Calculations on the polar Pca2₁ phase of HfO₂ doped with N on 3.12% of anion sites and compensated by vacancies on 1.56% of O sites ((111) film at 0% biaxial strain, Hf32O61N2 cell) with PBEsol (remark: not checked against measurements) yield a mean strain-clamped static permittivity, electronic plus ionic of 22.2, a static dielectric constant perpendicular to the film plane at constant strain of 22.1, an ε∞ (mean) of 5.21, an εa at fixed strain (static, long axis) of 20.1, a clamped static relative permittivity along b of 23.8 and an εc at fixed strain (static, polar axis) of 22.7.
With ωB97M-V//ωB97X-D3(BJ), we obtain for the vapor-phase elimination of atomic Br from SrBr₂ to give SrBr (remark: not checked against measurements) a BDE(0 K) of 4.33 eV.
Calculations on I atom transfer from adsorbed SiI₂CH₃ to the Si-terminated C54-TiSi₂(111) surface, leaving SiICH₃* with r²SCAN+rVV10//rev-vdW-DF2 (remark: not checked against measurements) yield a ΔEr (each adsorbed species calculated separately) of -0.24 eV.
With rev-vdW-DF2, we obtain for decomposition of adsorbed CHCN to adsorbed CH and adsorbed CN on N/Ti-terminated TiN(100) a dTS(C–C) of the breaking bond of 1.90 angstrom, a magnitude of the TS imaginary frequency with the slab atoms held fixed of 372 cm⁻¹, a net Bader charge of the adsorbate at the transition state of -0.47 e and a ΔZPE‡ (forward) of -0.04 eV.
With rev-vdW-DF2, we obtain for atomic O adsorbate on the NbSi₂(101̄2) surface with Si termination (remark: the surface itself rearranges) a shortest O-Si distance (adsorbate O, surface Si) of 1.72 angstrom and a shortest O-Nb distance (adsorbate O, surface Nb) of 2.11 angstrom.
Calculations on N_i (intralayer) in free-standing monolayer 2H-MoTe₂ with r²SCAN+rVV10 (remark: such values missed their lab check) yield a charge-state transition level (2-/-) referenced to the VBM of 1.67 eV, a charge-state transition level (2-/-) under the CBM of -0.50 eV and a Fermi-level position of the -1/-2 charge-state transition, with the vacuum level as zero of -3.40 eV.
Calculations on the reaction O(surface) + 1/2 S2(g) → S(surface) + 1/2 O2(g) on S-substituted wurtzite ZnO(101̄0) (8.9 O per nm² replaced, starting from the bare surface) (1.34 nm² cell) with HSE06//r²SCAN+rVV10 (remark: not checked against measurements; a rebuilt layer, which a real surface needn't reach) yield a mean ΔE_rxn from zero up to this coverage of 0.74 eV.
With scalar-relativistic CCSD(T), we obtain for an isolated pair of neutral Kr and Tc atoms (lowest electronic state found, relative to the separate atoms) (remark: not checked against measurements) a pair potential V(r) at r = 0.45 Å of 3262.5 eV, a pair potential V(r) at r = 0.5 Å of 2324.5 eV, a pair potential V(r) at r = 0.6 Å of 1264.4 eV, a pair potential V(r) at r = 0.7 Å of 753.0 eV, a pair potential V(r) at r = 0.8 Å of 472.6 eV and a pair potential V(r) at r = 0.9 Å of 302.3 eV.
With HSE06 (relaxed in HSE06), we obtain for oxygen interstitial (O_i) in a-In-Ga-Zn-O with In:Ga:Zn = 3:1:1 (at a site where it rests at charge 0 as a peroxide ion, with O bonded to In at 2.19 Å, In at 2.24 Å, and O bonded to Zn at 2.05 Å, In at 2.21 Å, In at 2.22 Å) (remark: a learned potential made the glass; not checked against measurements, and a related check on crystals missed; the RPA puts such levels lower in energy; one site in one model) a charge-state transition level (2-/0) under the CBM of 0.67 eV.
Calculations on O on F's site next to a vacancy of F in CaF2 [Fm-3m] (charge 0, atom: Ca with 1 O at 2.21 Å and 6 F at 2.31 to 2.42 Å, 2.2 Å from the defect) with PBEsol ΔSCF on r²SCAN geometries (remark: such values missed their lab check, which had only other elements) yield a Ca 2p XPS chemical shift relative to the defect-free host of -1.01 eV.
Calculations on the gas-phase oxygen atom transfer reaction CuCl + N₂O → CuOCl + N₂ with PBE0-D3(BJ)//ωB97X-D3(BJ) (remark: the same calculation in ωB97M-V missed its lab check on activation energies; spin-contaminated) yield an enthalpy of activation at 298 K (singlet pathway, from separated reactants) of 95.5 kJ/mol.
With r²SCAN+rVV10, we obtain for the m-HfO₂(111) surface (P21/c phase) (with water at a chemical potential of -1.0 eV from a free molecule's energy at 0 K, lowest termination found) (remark: not checked against measurements) a water coverage of 6.2 H2O per nm².
Calculations on the niobium–cesium neutral-atom pair in isolation (lowest electronic state found, relative to the separate atoms) with scalar-relativistic CCSD(T) (remark: not checked against measurements) yield a pair potential V(r) at r = 0.35 Å of 8600.5 eV, a pair potential V(r) at r = 0.4 Å of 5920.4 eV, a pair potential V(r) at r = 0.45 Å of 4264.8 eV, a pair potential V(r) at r = 0.5 Å of 3175.6 eV, a pair potential V(r) at r = 0.6 Å of 1828.0 eV and a pair potential V(r) at r = 0.7 Å of 1065.9 eV.
With PBEsol, we obtain for intermetallic Lu₂Au [Pnma] (r2SCAN structure, axes b < a < c) a ρ₀λ product along a (constant mean free path approximation) of 34.7 ×10⁻¹⁶ Ω m², a ρ₀λ product along b (constant mean free path approximation) of 23.3 ×10⁻¹⁶ Ω m², a (ρ₀λ)_c, constant mean free path of 33.0 ×10⁻¹⁶ Ω m² and a ρλ product (constant mean free path, from the direction-averaged conductivity) of 29.4 ×10⁻¹⁶ Ω m².
With r²SCAN+rVV10, we obtain for the band of the Si-H stretch of SiH3 bonded to N (2 modes per cell) at the reacting site after the step N-H* + SiH3(NiPr2) → N-SiH3* + HNiPr2 on β-Si3N4(0001) with 6.0 NH2 and 6.0 NH per nm² (1.5 nm² cell) (remark: not checked against measurements; the product may have lower forms) an out-of-plane IR intensity per cell of 62 km/mol.
Calculations on an interstitial H defect in the near-interface region of model 3 of the SiO₂/Si(001) stack (0.5 Å into the amorphous SiO2 from interface 1, bonded to 1 Si at charge +1, bonded to 1 Si at charge -1, Fermi level at the VBM of Si, against H2 molecules) with HISS (remark: one site in one model; not checked against measurements) yield a formation energy (q = +1) of -0.66 eV and a formation energy (q = -1) of 2.48 eV.